{"compound": "hexagonal La2O3", "space_group": "P-3m1", "system": "substitutional zinc on the lanthanum site, net spin moment: 0 μB for charge -1, 1 μB for charge -2", "method": "HISS", "remark": "one charge is never the lowest (negative U); from an extrapolated curve; such values missed their lab check", "Franck–Condon relaxation energy in charge state -2 after a vertical transition from charge state -1 [eV]": 1.42}
{"compound": "aqueous oxidation of the Si-H bond of Si(OSiH3)(SiH3)2-H (a cluster model of silicon's native oxide) by peracetic acid", "system": "+3 explicit H2O, 1 M etchant, 1-step oxidation, alternative to the lowest route found", "method": "r2SCAN-D4/SMD//B3LYP-D4", "remark": "this method missed its lab check", "ΔG‡ at 25 °C (maximum rise in G from the reactants or any prior minimum) [kJ mol⁻¹]": 73.0}
{"compound": "wurtzite ZnO with Mg on 16.7% of the cation sites", "system": "(0001) film at +1% biaxial strain, one quasi-random Zn40Mg8O48 cell", "method": "r2SCAN+rVV10", "remark": "not checked against measurements", "thickness coupling coefficient kt² [%]": 13.5}
{"compound": "bare amorphous InGaZnO4 substrate", "system": "C atom (in C2H6Ga; bonded to 3 H and Ga; C-Ga 1.97 Å) of reacted GaMe3 (split into C2H6Ga (on O) and CH3 (on Ga)), adsorbed at an areal density of 0.86/nm²", "method": "HSE06 ΔSCF on r2SCAN+rVV10 geometries", "remark": "its lab check passed, but had no case like this; one small patch, and a learned potential made the glass; other products may be lower", "C 1s core-level binding energy (CLBE, from the surface's pre-adsorption vacuum level, aligned to one measured peak) [eV]": 290.01}
{"compound": "TiGeSb", "space_group": "P4/nmm", "system": "r2SCAN-optimized geometry", "method": "r2SCAN + SOC", "product of bulk resistivity and electron mean free path for current along a, with constant mean free path [×10⁻¹⁶ Ω m²]": 13.0, "ρλ along the c axis at constant λ [×10⁻¹⁶ Ω m²]": 47.5, "ρλ (constant λ, from direction-averaged σ) [×10⁻¹⁶ Ω m²]": 17.1}
{"compound": "gas-phase reaction Y(iPr-amd)3 + H2O → Y(OH)(iPr-amd)2 + HiPr-amd", "system": "iPr-amd: N,N'-diisopropylacetamidinato", "method": "ωB97M(2)//PBE0-D3(BJ)", "remark": "not checked against measurements; the saddle lies below the separated products; the reactants first form a complex; the barrier from the reactants' complex may be much higher", "apparent enthalpy barrier of the single step at 298 K, relative to infinitely separated reactants [kJ mol⁻¹]": -45.6}
{"compound": "gas-phase dissociation ZrCl(NMe2)⁻ → ZrCl + NMe2⁻", "method": "ωB97M-V//ωB97X-D3(BJ)", "remark": "not checked against measurements; a ground state's spin is unsure", "dissociation energy (T = 0 K) [eV]": 4.42}
{"compound": "bare molybdenum(110)", "system": "reaction SiH3(NiPr2) → SiH2(NiPr2)* + H* (SiH3(NiPr2) = (diisopropylamino)silane) at a full inhibitor layer of aniline (bound by aniline → C6H6N* + ½ H2; 2.6 per nm²), supercell area of 1.54 nm²", "method": "r2SCAN+rVV10", "transition-state Si–H distance (reacting atoms) [Å]": 2.52, "transition-state H–Mo distance (reacting atoms) [Å]": 1.84}
{"compound": "bare Co(0001)", "system": "surface Co atom (bonded to 9 Co, and to C of the adsorbate; level with the adsorbate-free surface's top heavy atom; one of 5 alike) beside reacted Pt(MeCp)Me3 (split into C7H10Pt (on Co) and 2 × CH3 (on Co)), coverage 1.19 per nm²", "method": "PBEsol ΔSCF on r2SCAN+rVV10 geometries", "remark": "its lab check passed, but had no case like this; its calibration, in a metal, may not carry over; other products may be lower; about the mean of a spin-split line", "Co 2p3/2 XPS peak position on a Fermi-referenced binding-energy scale calibrated with one measured line [eV]": 778.22}
{"compound": "GaN", "system": "substitutional lithium on the gallium site, charge 0, spin 1, about Cs symmetry, nucleus: N with 3 Ga at 1.95 Å and 1 Li at 2.33 Å, with the most spin, mean of 2 alike", "method": "HSE06 hybrid DFT", "¹⁴N Fermi contact hyperfine constant [MHz]": 13.3, "b(¹⁴N) in A∥ = a + 2b [MHz]": 17.6, "¹⁴N nuclear quadrupole coupling constant [MHz]": 4.29, "η_EFG": 0.04, "spin-up minus spin-down electron count in the atom's Voronoi cell [electrons]": 0.761, "spin-up minus spin-down s occupation in the atom's PAW sphere [electrons]": 0.019}
{"compound": "rock-salt MgO with 4 Ba for Mg in 16 formula units", "system": "one quasi-random cell, stress-free, space group P1, pseudocubic axes a ≤ b ≤ c, single domain at 0 K and fixed strain", "method": "DFT-LDA", "remark": "the same calculation in r2SCAN+rVV10 missed its lab check; the rock-salt cell is probably only metastable; the rock-salt cell is partly reconstructed; r2SCAN+rVV10 misses the rise in permittivity seen in real (Be,Mg)O films", "orientationally averaged static dielectric constant": 16.2, "static ε_r (E ∥ a)": 15.3, "b-axis static dielectric constant": 13.7, "c-axis static κ": 19.6}
{"compound": "the gas-phase dissociative electron attachment e⁻ + HfCpMe3 → HfCpMe2 + CH3⁻", "method": "ωB97M-V//ωB97X-D3(BJ)", "remark": "not checked against measurements", "thermodynamic threshold energy at 0 K [eV]": 3.37}
{"compound": "germanium (space group Fd-3m) substitutionally doped with nitrogen to 3.4×10²⁰ atoms/cm³ (0.781 atomic percent)", "system": "periodically repeated neutral dopants, lattice constants fixed at the undoped r2SCAN values, no SOC, L-point conduction band edge", "method": "r2SCAN meta-GGA", "remark": "not checked against measurements", "shift of the lowest split CBM level upon doping [eV]": -0.032, "spectral weight of the lowest level formed by splitting of the conduction band edge E_c [%]": 80, "conduction band edge shift ΔE_c on doping (second-lowest split level) [eV]": 0.233, "CB-edge spectral weight in the 2nd-lowest split level [%]": 8}
{"compound": "HF-promoted aqueous-phase hydrolysis of the Si-O linkage in the SiF3-OSiH3 cluster representing SiO2", "system": "3 additional explicit H₂O, etchant at 1 mol L⁻¹, associative reaction path", "method": "ωB97M-V/SMD//B3LYP-D4", "remark": "this method missed its lab check", "gas-phase ΔE_el part of the activation Gibbs energy at 25 °C [kJ mol⁻¹]": 42.1, "continuum solvation contribution to the Gibbs energy of activation at 25 °C [kJ mol⁻¹]": 18.4, "ZPE contribution to ΔG‡ at 25 °C [kJ mol⁻¹]": -10.4, "thermal enthalpy contribution to the Gibbs free energy of activation at 25 °C [kJ mol⁻¹]": -1.9, "−TΔS contribution to ΔG‡ at 25 °C [kJ mol⁻¹]": 3.0}
{"compound": "bond scission in CCC* to give C2* and a carbon adatom on the Si-terminated PtSi(011) facet (axes ordered b < a < c)", "method": "rev-vdW-DF2", "remark": "not checked against measurements; the surface itself rearranges", "energy change of the surface reaction, each species adsorbed on its own [eV]": 1.85}
{"compound": "the gas-phase reaction Mo((CH3)3CN)2Cl2 → Mo((CH3)3CN)(NH)Cl2 + CH3C(CH2)CH3", "method": "ωB97M-V//PBE0-D3(BJ)", "remark": "this method missed its lab check on main-group barriers", "activation enthalpy of an individual reaction step at 298 K [kJ mol⁻¹]": 231.0}
{"compound": "F_O defect in a-In-Ga-Zn-O with a cation ratio of In:Ga:Zn = 3:1:1", "system": "oxygen site, original nearest neighbors: Ga 1.83 Å, In 2.07 Å, In 2.20 Å", "method": "r2SCAN meta-GGA", "remark": "a learned potential made the glass; not checked against measurements; one site in one model", "ΔE_rxn of O vacancy filling (½F2 reference, charge 0 → +1, E_F = E_C, negative when favored) [eV]": -4.45, "ΔE_rxn of O vacancy filling (½F2 reference, charge +2 → +1, E_F = E_C, negative when favored) [eV]": -4.19}
{"compound": "the gas-phase ion-pair formation e⁻ + OsMe → Os⁺ + CH3⁻ + e⁻", "method": "B2GP-PLYP-D3(BJ)//ωB97X-D3(BJ)", "remark": "not checked against measurements", "thermodynamic threshold energy at 0 K [eV]": 10.93}
{"compound": "gas-phase dissociation Mo(MeCp)(CO)2⁺ → Mo(MeCp)(CO)⁺ + CO", "method": "ωB97M-V//ωB97X-D3(BJ)", "remark": "not checked against measurements; a ground state's spin is unsure", "dissociation energy (T = 0 K) [eV]": 1.49}
{"compound": "L12 Cu3Au", "system": "r2SCAN-optimized geometry", "method": "LAK", "⟨v_F⟩ [×10⁵ m/s]": 11.1}
{"compound": "the gas-phase reaction MoOCl4 + Si(OH)2(OSiH3)2 → Mo(OSi(OH)(OSiH3)2)(OH)Cl4", "system": "second reactant: a molecular model of a geminal silanol; surface modeled: silica", "method": "r2SCAN-D4//ωB97X-D3(BJ)", "remark": "not checked against measurements", "enthalpy change from reactants to products at 298 K [kJ mol⁻¹]": 15.2}
{"compound": "SiH(NMe2)3 adsorbed on Si(100)-(2×1), with one NH2 and one H on each dimer, and every NH2 on the same side of the row", "system": "molecular adsorbate, areal density 0.85 nm⁻²", "method": "r2SCAN+rVV10", "deformation energy of the substrate [eV]": 0.01, "adsorbate deformation energy [eV]": 0.01, "interaction energy of the strained adsorbate and surface in the distortion/interaction analysis [eV]": -0.66, "ΔE_c,nl on adsorption (nonlocal dispersion term) [eV]": -0.47}
{"compound": "AlH2(acac) adsorbed on Al/Ni-terminated NiAl(110)", "system": "acac: acetylacetonate", "method": "RPBE//rev-vdW-DF2", "remark": "the same calculation in rev-vdW-DF2 missed its lab check", "energy of adsorption (negative = exothermic) [eV]": -1.05, "formation energy ΔE_f with respect to solid aluminum and gaseous CH4, H2O and H2 [eV]": 4.13}
{"compound": "hydrogen interstitial (H_i) in a-In-Ga-Zn-O with In:Ga:Zn = 3:1:2", "system": "independent structural model 7 with 168 atoms", "method": "HSE06 hybrid DFT", "remark": "a learned potential made the glass; not checked against measurements; the RPA puts such levels lower in energy", "charge transition level ε(+1/-1) below the CBM using the lowest-energy site of each charge state (-1 state restricted to the hydride) [eV]": -0.90, "(+1/-1) charge transition level below the conduction band minimum, between the most stable site of each charge state [eV]": -0.65}